Computed values

MACE-MPA-0 (machine-learned potential) predicts that PdTiZr2Si4 (Pm, monoclinic) (+3% uniaxial strain along [001]) has an atomic volume of 16 Å³ per atom.